First-principles data

| formula | space group | method | surface energy [J m⁻²] |
|---|---|---|---|
| (001) titanium tritelluride surface | P21/m | r2SCAN+D4 | 0.17 |